A (103) slab of Y₂RuIr (P4/mmm, #123) was studied in r2SCAN, where its surface energy γ equals 1.8 J/m2.
Sc₂Hf₂ZrN₅ (I4/mmm, #139) (slab: large) was studied in RPBE (remark: −0.58 eV on another face), where its CO adsorption energy using the revised PBE functional of Hammer, Hansen and Nørskov equals -0.81 eV.
Within r2SCAN, a neutral vacancy on the S sublattice (VS) in Chevrel-phase ThMo₆S₈ is found to have a change in net magnetic moment per vacancy of 0.00 μB.
A (001) slab of K₂Na₂Bi₂Si₂O₇(CO₃)₂ (C2, #5) (against: Si) was studied in HSE06, as a correction to r2SCAN+rVV10, where its IP_HSE06 equals 5.35 eV and its EA (HSE06) equals 0.52 eV.